When Re3CN (R3m) is calculated with r²SCAN, the V/N is 11 Å^3/atom.
We ran r²SCAN on BaRh3Ge2 (P6/mmm) and found that its V/N is 18 Å^3/atom.